First-principles data

Formula; Space group; Case; Functional; Remark; Result
gaseous WCl2⁻; -; quartet, anion of: tungsten dichloride; ωB97X-D3(BJ); a ground state's spin is unsure; zero point energy (ZPE) 0.049 eV
a-InGaZnO₄ model prepared by cooling at 270 K/ps; -; "O atom (bonded to 1 In, 1 Ga and 1 Zn; to 2 In and 1 Ga without the defect; 2.22 Å from the defect) at an O vacancy holding one H (charge +1; as H on metal; the missing O was bonded to 1 In and 3 Zn; nearest metals Zn at 1.9 Å, Zn at 2.3 Å, In at 2.6 Å, Zn at 2.9 Å and Ga at 3.2 Å)"; r2SCAN meta-GGA; "not checked against measurements; a learned potential made the glass; includes a lasting rearrangement of the glass; without the cell's charged background, about 0.2 eV higher per unit of positive charge; with the core hole its sign may differ"; "O 1s binding energy shift without final-state effects, relative to the O average in the defect-free film -0.47 eV; initial-state O 1s core-level shift (CLS) from the same atom's binding energy in the pristine structure -0.69 eV"
Zn-Ti co-doped wurtzite AlN with 8.33% Zn and 8.33% Ti on the cation sites; -; no applied stress, one SQS realization with cell contents Al₄₀Zn₄Ti₄N₄₈; r2SCAN meta-GGA; not checked against measurements; "a lattice parameter 3.141 angstrom; lattice parameter c 4.996 angstrom"
W(110)/a-Al₂O₃/W(110) MIM structure with 6.2 added oxygen atoms per nm²; -; "O atom (bonded to 1 Al at 1.74 Å and 3 W at 2.03 to 2.41 Å; 1.2 Å outside the electrode's outer plane) in a stack"; LAK ΔSCF on r2SCAN geometries; "atoms' shifts narrowly missed their lab check; one small model of the interface; the stack has a lower, rebuilt form; the shift's zero is unsure by a few tenths of an eV"; O 1s core-electron binding energy shift (ΔCEBE), zeroed at the mean for amorphous Al₂O₃ lying 3 to 5.5 Å from the metal -0.75 eV
amorphous Si3N4 with 4.3 NH2 and 4.3 NH per nm²; -; WCl5 adsorbed, 1.16 nm² cell; r2SCAN+rVV10; "includes a surface proton's move; one patch of a glass that a learned potential made; the slab has a lower form"; "shortest adsorbate–surface W–N distance (W of the adsorbate, N of the surface) 1.96 angstrom; shortest adsorbate–surface Cl–H distance (Cl of the adsorbate, H of the surface) 2.11 angstrom; max. Δd/d_0 of the molecule's W-Cl bonds on adsorption 8 %; net Bader charge of the adsorbed molecule -0.48 e"
D019 Ir₃Mo; -; -; RPBE + Boltzmann transport; the same calculation in r2SCAN missed its lab check; "a-axis phonon-limited resistivity at 295 K 15.9 micro-ohm cm; c-axis phonon-limited resistivity at 295 K 15.4 micro-ohm cm; directionally averaged electron-phonon resistivity at 295 K 15.7 micro-ohm cm"
2H-molybdenum(IV) sulfide; P6₃/mmc; Sr replacing Mo (SrMo), each chemical potential set to the energy per atom of the pure element; HSE06 hybrid DFT; "not converged with the cell's size; a hybrid suits this metal reservoir poorly; not checked against measurements"; defect formation energy of the 0 charge state for E_F at the valence band edge 5.44 eV
InP; F-43m; antiphase boundary on (110), after sliding sideways from the ideal structure, with 2×10²⁰ free holes per cm³; r2SCAN meta-GGA; not checked against measurements; planar fault energy 439 mJ/m²